* wurtzite AlN (P63mc), Si on Al's site, charge 0, spin 1/2, about Cs symmetry, nucleus: Al with 4 N at 1.88 to 1.90 Å, 3.15 Å from the atom with the most spin: PBEsol on HSE06 geometries (remark: this charge is never the stable one; the isotropic part lacks core polarization) isotropic component of the aluminum-27 hyperfine interaction 72.7 MHz, b(²⁷Al) = (A_∥ − A_iso)/2 1.85 MHz